Computed values

When Ti$_5$Ni$_7$ (space group P$\bar{3}$m1) is calculated with PET-OMat-S (machine-learned potential), the V/N is 13.1 A^3/atom.

We ran MACE-MPA-0 (machine-learned potential) on the Ga$_{\mathrm{Zn}}$ defect in Sr$_2$ZnO$_3$ (space group C2/c) (1 in 4) and found that its substitution energy is -0.62 eV.

When a (001)-cut slab of Ir$_2$Rh (about 11 Å thick, with Co for the outermost Rh) is calculated with DFT-r2SCAN, the DOS within ~0.2 eV of E$_F$ is 1.118 states/eV per atom, the spin polarization P close to the Fermi level is -0.11 % and the maximum site-projected spin moment is 2.031 Bohr magnetons.

We ran rSCAN on ordered Ge$_{0.375}$Sn$_{0.5}$Si$_{0.125}$ (space group I$\bar{4}$2m) (remark: doubtful: it includes the strain energy of another functional's geometry) and found that its ΔH$_f$ is 0.06 eV/atom.

When NaHoS$_2$ (space group R$\bar{3}$m) is calculated with TASK (remark: not the ground state), the magnetic moment per atom is 1.00 μB/atom.

When the IrCo$_2$Ga(110) surface (space group F$\bar{4}$3m) (4.1 Å film) is calculated with DFT-HSE06 (remark: doubtful), the spin polarization P close to the Fermi level is -5.93 %.

We ran r²SCAN+D3(BJ) on the Sb$_{\mathrm{Se}}$ defect (site 4 of 5) in Mo$_3$VS$_3$Se$_5$ (space group P3m1) (1 in 15) and found that its substitution energy is 2.19 eV.

When ScMoO$_2$ (space group R$\bar{3}$m) is calculated with HISS, the calculated band-gap energy is 0.00 eV.